Calculated properties

alpha-quartz SiO2, vacancy–As defect pair (V(O)–As(Si)), total magnetic moment 0 μB for q = +1 and 1 μB for q = 0, metastable configuration at q = +1 / HSE06 (remark: such values missed their lab check) / Franck–Condon energy E_FC in final charge state +1, from the ground-state geometry of initial charge state 0 1.83 eV / S (q = +1, from the q = 0 geometry) 81 / effective harmonic phonon energy of the q = +1 potential energy curve in the +1/0 configuration coordinate diagram 19 meV / Franck–Condon energy E_FC in final charge state 0, from the ground-state geometry of initial charge state +1 2.00 eV / S (q = 0, from the q = +1 geometry) 83 / effective harmonic phonon energy of the q = 0 potential energy curve in the +1/0 configuration coordinate diagram 21 meV
β-Si3N4 [P63/m], Rh on Si's site, net spin 1 μB at charge -4 and 0 μB at charge -5 / DD-r2SCAN (remark: an unsure charge correction; such values missed their lab check) / Franck–Condon energy E_FC in final charge state -4, from the ground-state geometry of initial charge state -5 0.91 eV / S (q = -4, from the q = -5 geometry) 23 / effective harmonic phonon energy of the q = -4 potential energy curve in the -4/-5 configuration coordinate diagram 32 meV / Franck–Condon energy E_FC in final charge state -5, from the ground-state geometry of initial charge state -4 1.06 eV / S (q = -5, from the q = -4 geometry) 21 / effective harmonic phonon energy of the q = -5 potential energy curve in the -4/-5 configuration coordinate diagram 43 meV
wurtzite GaN [P63mc], Mn on Ga's site next to a vacancy of Ga, net spin 4 μB at charge +1 and 5 μB at charge 0 / DD-r2SCAN (remark: the spin is unsure; such values missed their lab check) / Franck–Condon energy E_FC in final charge state +1, from the ground-state geometry of initial charge state 0 0.65 eV / S (q = +1, from the q = 0 geometry) 11 / effective harmonic phonon energy of the q = +1 potential energy curve in the +1/0 configuration coordinate diagram 53 meV / Franck–Condon energy E_FC in final charge state 0, from the ground-state geometry of initial charge state +1 0.79 eV / S (q = 0, from the q = +1 geometry) 14 / effective harmonic phonon energy of the q = 0 potential energy curve in the +1/0 configuration coordinate diagram 51 meV
4H-SiC, substitutional Ir impurity at the Si site, Si(h) site, total magnetization 2 μ_B (q = -1) and 3 μ_B (q = -2) / HSE06 (remark: such values missed their lab check) / Franck–Condon energy E_FC in final charge state -1, from the ground-state geometry of initial charge state -2 0.28 eV / S (q = -1, from the q = -2 geometry) 3.9 / effective harmonic phonon energy of the q = -1 potential energy curve in the -1/-2 configuration coordinate diagram 62 meV / Franck–Condon energy E_FC in final charge state -2, from the ground-state geometry of initial charge state -1 0.29 eV / S (q = -2, from the q = -1 geometry) 3.9 / effective harmonic phonon energy of the q = -2 potential energy curve in the -1/-2 configuration coordinate diagram 63 meV
corundum (Al2O3), interstitial C, μ_tot(q = -1) = 1 μB, μ_tot(q = -2) = 0 μB / DD-r2SCAN (remark: such values missed their lab check) / Franck–Condon energy E_FC in final charge state -1, from the ground-state geometry of initial charge state -2 1.78 eV / S (q = -1, from the q = -2 geometry) 42 / effective harmonic phonon energy of the q = -1 potential energy curve in the -1/-2 configuration coordinate diagram 36 meV / Franck–Condon energy E_FC in final charge state -2, from the ground-state geometry of initial charge state -1 2.26 eV / S (q = -2, from the q = -1 geometry) 36 / effective harmonic phonon energy of the q = -2 potential energy curve in the -1/-2 configuration coordinate diagram 58 meV
m-HfO2, H–F defect pair (H(i)–F(i)), total magnetic moment 1 μB for q = -1 and 0 μB for q = -2, metastable configuration at q = -2 / r²SCAN (remark: one charge is never the lowest (negative U); the pair isn't bound at some charges; one charge would lose its carrier to a band; from an extrapolated curve; such values missed their lab check) / Franck–Condon energy E_FC in final charge state -2, from the ground-state geometry of initial charge state -1 0.35 eV / S (q = -2, from the q = -1 geometry) 6.8
Si, vacancy–Te defect pair (V(Si)–Te(Si)), μ_tot(q = 0) = 2 μB, μ_tot(q = -1) = 1 μB / HSE06 (remark: the spin is unsure; such values missed their lab check) / Franck–Condon energy E_FC in final charge state 0, from the ground-state geometry of initial charge state -1 0.19 eV / S (q = 0, from the q = -1 geometry) 11 / effective harmonic phonon energy of the q = 0 potential energy curve in the 0/-1 configuration coordinate diagram 17 meV / Franck–Condon energy E_FC in final charge state -1, from the ground-state geometry of initial charge state 0 0.17 eV / S (q = -1, from the q = 0 geometry) 11 / effective harmonic phonon energy of the q = -1 potential energy curve in the 0/-1 configuration coordinate diagram 16 meV
Ga1 In1 O4 Zn1 [P2/m], substitutional Ir impurity at the Ga site, cation-ordered structure, total magnetic moment 1 μB for q = +1 and 2 μB for q = 0 / HSE06 (remark: such values missed their lab check) / Franck–Condon energy E_FC in final charge state +1, from the ground-state geometry of initial charge state 0 1.15 eV / S (q = +1, from the q = 0 geometry) 24 / effective harmonic phonon energy of the q = +1 potential energy curve in the +1/0 configuration coordinate diagram 44 meV / Franck–Condon energy E_FC in final charge state 0, from the ground-state geometry of initial charge state +1 1.15 eV / S (q = 0, from the q = +1 geometry) 27 / effective harmonic phonon energy of the q = 0 potential energy curve in the +1/0 configuration coordinate diagram 38 meV